DFT-r2SCAN predicts that the (10$\bar{1}$) surface plane of iron cobalt silicide FeCoSi$_{2}$ in P2$_{1}$ has an E$_{surf}$ of 2.2 J m-2. r²SCAN+rVV10 predicts that the (110) surface plane of lanthanum indium telluride LaInTe in P4/nmm has an E$_{surf}$ of 0.6 J m-2. r²SCAN+rVV10 gives the (11$\bar{2}$1) surface plane of Ga$_{4}$Al$_{2}$Sb$_{5}$As in P3m1 an E$_{surf}$ of 0.7 J m-2. DFT-PBEsol predicts that the (0001) surface plane of Ta$_{5}$C$_{4}$SCl in P3m1 has an E$_{surf}$ of 0.0 J m-2. DFT-r2SCAN gives the (110) surface plane of barium scandium iridium oxide Ba$_{3}$Sc$_{2}$IrO$_{9}$ in Immm (remark: may be polar) an E$_{surf}$ of 1.2 J m-2. r²SCAN+rVV10 predicts that the (0001) surface plane of Mg$_{2}$P$_{2}$Se$_{6}$ in P$\bar{3}$1c has an E$_{surf}$ of 0.1 J m-2. DFT-r2SCAN gives the (10$\bar{1}$0) surface plane of intermetallic Co$_{5}$Ir in P$\bar{6}$2m an E$_{surf}$ of 2.3 J m-2. r²SCAN+rVV10 predicts that the (012) surface plane of BONH$_{2}$ in P$\bar{1}$ has an E$_{surf}$ of 0.2 J m-2. DFT-r2SCAN gives the (101) surface of Si5As2 in C2/m an E$_{surf}$ of 0.9 J m-2. r²SCAN+rVV10 gives the (10$\bar{1}$3) surface plane of magnesium zinc selenide Mg$_{5}$Zn$_{2}$Se$_{7}$ in P3m1 (remark: may be polar) an E$_{surf}$ of 0.7 J m-2. r²SCAN+rVV10 predicts that the (001) surface of Ge3SiS8 in P21/m has an E$_{surf}$ of 0.1 J m-2. r²SCAN+D4 predicts that the (01$\bar{1}$2) surface plane of lithium zirconium telluride LiZrTe$_{2}$ in P$\bar{3}$m1 has an E$_{surf}$ of 0.5 J m-2. DFT-r2SCAN predicts that the (110) surface of V3B2 in P4/mbm has an E$_{surf}$ of 4.1 J m-2. DFT-r2SCAN predicts that the (01$\bar{1}$1) surface plane of cobalt chromium oxide Co$_{4}$Cr$_{2}$O$_{9}$ in P$\bar{3}$c1 has an E$_{surf}$ of 2.0 J m-2. DFT-r2SCAN predicts that the (100) surface plane of PmCu$_{2}$BS$_{4}$ in Ama2 (remark: may be polar) has an E$_{surf}$ of 0.8 J m-2. DFT-r2SCAN predicts that the (0001) surface of Na12Sr2Ca(CN2)9 in P-3m1 has an E$_{surf}$ of 0.9 J m-2. r²SCAN+rVV10 predicts that the (102) surface plane of cesium thallium arsenide Cs$_{2}$TlAs$_{7}$ in P2$_{1}$2$_{1}$2$_{1}$ has an E$_{surf}$ of 0.2 J m-2. r²SCAN+rVV10 gives the (110) surface plane of potassium silver selenide KAgSe in Cmcm an E$_{surf}$ of 0.3 J m-2. DFT-r2SCAN predicts that the (100) surface of Na2Sn2S3 in I213 has an E$_{surf}$ of 0.4 J m-2. r²SCAN+rVV10 gives the (001) surface plane of ZnAs$_{2}$ (zinc diarsenide) in P4$_{1}$2$_{1}$2 an E$_{surf}$ of 0.6 J m-2. DFT-r2SCAN gives the (001) surface plane of intermetallic TaPdPt$_{2}$ in Pmmn an E$_{surf}$ of 1.9 J m-2. r²SCAN+rVV10 gives the (10$\bar{1}$2) surface plane of WSbI in P6$_{3}$mc (remark: may be polar) an E$_{surf}$ of 0.3 J m-2. DFT-r2SCAN predicts that the (22$\bar{1}$) surface plane of lanthanum gallium oxide LaGa$_{3}$O$_{6}$ in C2/c has an E$_{surf}$ of 0.9 J m-2. r²SCAN+rVV10 predicts that the (001) surface of CsDySb2Te5 in Pnma has an E$_{surf}$ of 0.3 J m-2. r²SCAN+rVV10 predicts that the (100) surface of Zn12GaAl3Sb8Te10 in P1 has an E$_{surf}$ of 0.8 J m-2. r²SCAN+rVV10 gives the (010) surface plane of intermetallic ThCu$_{5}$Sn in Pnma an E$_{surf}$ of 1.7 J m-2. r²SCAN+rVV10 predicts that the (100) surface plane of tin sulfide Sn$_{3}$S$_{4}$ in C2/m (remark: perhaps lowered by a distortion) has an E$_{surf}$ of 0.3 J m-2. r²SCAN+rVV10 predicts that the (0001) surface plane of GaSi$_{4}$As in P6$_{3}$mc (remark: may be polar) has an E$_{surf}$ of 1.3 J m-2. DFT-r2SCAN predicts that the (112) surface plane of Cu$_{2}$SCl in I$\bar{4}$2d has an E$_{surf}$ of 0.4 J m-2. DFT-r2SCAN predicts that the (10$\bar{1}$) surface plane of strontium calcium palladium oxide SrCa$_{6}$Pd$_{3}$O$_{12}$ in C2 has an E$_{surf}$ of 1.3 J m-2. DFT-r2SCAN gives the (210) surface plane of rubidium bismuth fluoride RbBiF$_{4}$ in Pnma an E$_{surf}$ of 0.3 J m-2. DFT-r2SCAN predicts that the (331) surface plane of 3C-carborundum (remark: may be polar) has an E$_{surf}$ of 3.7 J m-2. As measured, SiC (phase not stated) has a mean surface energy of 2.8 J/m² (ceramic).